MoHfN2 in P-6m2, (11-20) slab, 7.4 Å thick layer by DFT-PBEsol -> average distance from each atom to its closest neighbor 2.091 Å, film thickness measured between the outermost atomic centers 6.030 Å, shortest interatomic distance 2.015 Å
MgZnO2 in P3m1, (11-20) surface, 8.2 Å film by DFT-PBEsol -> average distance from each atom to its closest neighbor 1.924 Å, film thickness measured between the outermost atomic centers 6.580 Å, shortest interatomic distance 1.868 Å